First-principles data

r2SCAN gives Fe3Ni6Zn in P21/m a magnetic moment on the zinc atom of -0.04 Bohr magnetons. r2SCAN predicts that Ni15CuSn4 in P4/mmm has a magnetic moment on the copper atom of 0.04 Bohr magnetons. r2SCAN predicts that Y6Mg23Co in Fm-3m has a magnetic moment on the yttrium atom of 0.11 Bohr magnetons and a magnetic moment on the cobalt atom of -1.01 Bohr magnetons. r2SCAN+rVV10 predicts that Ag2CoV2Te6 in C2/m has a magnetic moment on the cobalt atom of 0.46 Bohr magnetons and a magnetic moment on the vanadium atom of 1.98 Bohr magnetons.